The (123) facet of orthorhombic Fe$_{5}$Ni$_{6}$Ge (space group Immm) was studied in r2SCAN meta-GGA (remark: on (123), next to Fe and Ni), where its dissociative chemisorption energy of CH$_{4}$ with fragments on neighbouring sites at the r²SCAN level equals -0.25 eV. Within r2SCAN meta-GGA, the (121) facet of orthorhombic Tb$_{3}$Cu$_{4}$Sn$_{2}$Ge$_{2}$ (space group Immm) (remark: on (121), C next to Cu and Tb, H to Ge and Tb) is found to have a dissociative chemisorption energy of CH$_{4}$ with fragments on neighbouring sites at the r²SCAN level of 0.37 eV. Within r2SCAN meta-GGA, the (10-11) surface of Mg2RhZn3 (space group R-3m) (remark: on (10−11), C next to Zn, H to Rh) is found to have a dissociative chemisorption energy of CH$_{4}$ with fragments on neighbouring sites at the r²SCAN level of -0.34 eV. Within r2SCAN meta-GGA, the (110) facet of B2 TiCo (remark: on (110), next to Co and Ti) is found to have a dissociative chemisorption energy of CH$_{4}$ with fragments on neighbouring sites at the r²SCAN level of -0.89 eV.